## CsKPdH4 (space group I-4m2, #119), (1 0 0) surface plane, thickness t = 12.1 Å
AM05 results
IP: 4.06 eV

## GeSc2Te4 (space group I-4m2, #119), (1 0 0) surface plane, thickness t = 8.7 Å
GGA-PBEsol results
IP: 4.69 eV